DFT results

Crystal; Symmetry; Theory; DOS at EF [per eV per atom]
RaMgGe; P4/nmm; DFT-r2SCAN; 0.081
ZrTaPd4; Cmmm; DFT-r2SCAN; 0.33
Pd2Cu8Zn; No. 2; DFT-r2SCAN; 0.30
TlCu2O2(SeO4)2; No. 12; DFT-r2SCAN; 0.069
Sr5Ir2Ga5; No. 12; DFT-r2SCAN; 0.70
stannite Cu2ZnSnSe4; -; DFT-r2SCAN; 0.004
Ti5VFe4; P4/mmm; DFT-r2SCAN; 0.46
Bi2In3O8; No. 12; DFT-r2SCAN; 0.33
YZrB4; No. 191; DFT-r2SCAN; 0.23
Hf5P6; No. 12; DFT-r2SCAN; 0.29
Ag3CrF7; No. 8; r2SCAN+U; 0.14
Ru5PtGa6; No. 71; DFT-r2SCAN; 0.50